Calculations on BaNiF6 (R-3) with CHGNet 0.3.0+D3(BJ) (machine-learned potential) yield an average volume per atom of 14.2 Å³/atom.
With BEEF-vdW, we obtain for anti-CdI2-type dititanium oxide (sheared by +3% between the [11-20] and [1-100] axes) a softest optical mode frequency at q = 0 (negative if unstable) of 151.8 cm⁻¹.
Calculations on full-Heusler MnRh2Sb (Fm-3m) with LDA (VWN) yield a DOS within ~0.2 eV of EF of 1.053 states/eV per atom, a ⟨vF⟩ of 2.852 10⁵ m/s, an electron spin polarization in an energy window around EF of -35.21 % and a maximum local spin moment of 3.711 Bohr magnetons.
With HSE06, we obtain for Au3Si (Cmmm) a DOS within ~0.2 eV of EF of 0.349 states/eV per atom and a ⟨vF⟩ of 8.893 10⁵ m/s.
With PET-OMAD-S (machine-learned potential), we obtain for AlCuNb2 (I4/mmm) (remark: doubtful: it relaxed to a cell whose proportions differ from the given one's by over 8%) an average volume per atom of 15.5 Å³/atom.
With HSE06, we obtain for Mg2P2Sr (P-3m1) a calculated bandgap of 2.11 eV.
Calculations on HfMoN (P4/nmm) with HSE06 yield an average volume per atom of 13.0 Å³/atom.
With HISS, we obtain for ScV10Zr (C2/m) a DOS within ~0.4 eV of EF of 0.939 states/eV per atom.
Calculations on Ga2Pd4ScZr (P-6m2) with LDA (remark: doubtful: it includes the strain energy of another functional's geometry) yield a heat of formation of -0.82 eV atom⁻¹.
With HSE06, we obtain for KZn4P2As (P4/mmm) (on the lattice of RbZn4P2As) a calculated direct band gap of 1.026 eV.
Calculations on InZr8 (I4/mmm) with PET-OMat-S (machine-learned potential) yield an average volume per atom of 23.0 Å³/atom.
Calculations on In5Al2P4As3 (R3m) with PET-OMAD-S (machine-learned potential) yield an average volume per atom of 25.0 Å³/atom.
With MACE-MPA-0+D3(BJ) (machine-learned potential), we obtain for CaMn2O8 (P-3m1) an elastic tensor component C11 of 51.49 GPa, an elastic tensor component C12 of 20.44 GPa, an elastic tensor component C13 of 9.88 GPa, an elastic tensor component C33 of 33.23 GPa and an elastic tensor component C44 of -1.81 GPa.
Calculations on CNbRuZr (P-6m2) with r²SCAN-L yield a DOS within ~0.2 eV of EF of 0.638 states/eV per atom.
Calculations on Ba2Cd2Sr (P-3m1) with MACE-MPA-0 (machine-learned potential) yield an average volume per atom of 43.4 Å³/atom.
With r²SCAN+SOC, we obtain for ZrNbZn (I4mm) (remark: doubtful) a DOS within ~0.2 eV of EF of 0.962 states/eV per atom and a ⟨vF⟩ of 2.976 10⁵ m/s.